Calculated properties

Formula	Space group	Case	measured	Theory	Remark	Result
FeNi	R-3m	neutral Fe-on-Ni antisite (Fe_Ni), 32-atom host supercell	-	PBE	-	N(E) within ~0.4 eV of EF 1.021 states/eV per atom; spin polarization around the Fermi energy -55.51 %; net spin magnetisation per cell 54.13 μB; largest atomic spin magnetic moment 2.672 μB
CuNi	-	(100) film, approx. thickness: 8 Å, orientation: {111} (parent cubic basis), substitution: Pd for outermost Cu	-	WC	doubtful	magnetization M 0.3 Bohr magnetons per atom
MoWGe2Si2	Cm	neutral Ge-on-Si antisite (Ge_Si) (next to 5 Ge, 2 Mo and 3 W), 36-atom host supercell, chemical potentials taken from the elemental phases	-	PBE	-	formation enthalpy 0.6 eV
PtIrO4	P-421m	-	-	SevenNet-0 (machine-learned potential)	-	frequency of the lowest Γ-point optical mode (negative values denote imaginary frequencies) 100.1 cm^-1
fluorite-type CoSi2	-	neutral Si interstitial (Si_i), 24-atom host supercell	-	PBEsol	-	maximum change in position of a host atom 1.938 Å
W2NbS6	-	neutral S vacancy (V_S) (next to 1 Nb and 2 W) in a sheet, 27-atom host supercell, chemical potentials taken from the elemental phases	-	r2SCAN	-	formation enthalpy 3.2 eV
InGaNAs	Pmc21	-	-	RPBE	doubtful: it includes the strain energy of another functional's geometry	excess enthalpy over a mechanical mixture of Pmc21 In2NAs and Pmc21 Ga2NAs 72 meV per atom
MoTaSSe3	P3m1	As substitutional on S (As_S), 1 out of 4	-	PBE	-	N(E) within ~0.4 eV of EF 0.373 states/eV per atom
(1 1 0)-oriented zincblende CdTe surface	-	6.9 Å thick film	-	PBEsol	-	γ_surf 0.3 J m⁻²
HfSi3O8	Immm	-	-	r2SCAN	-	mass per unit volume 6.014 g cm⁻³; nearest-neighbor distance averaged over all atoms 1.804 Å; cell parameter a 5.682 Å; unit cell dimension b 6.021 Å; unit-cell parameter c 6.308 Å; average distance between Si and its 6 nearest neighbours 1.820 Å
InAgS2	Fdd2	-1% biaxial strain in the (110) plane	unstrained InAgS2 (chalcopyrite, I-42d): band gap = 1.9 eV	LDA	-	calculated widest gap in the density of states around EF 0.369 eV; calculated highest occupied to lowest unoccupied eigenvalue gap 0.369 eV
TiGeSi	C2/c	(001) surface, 10.9 Å film	-	PBE	-	N(E) within ~0.2 eV of EF 0.688 states/eV per atom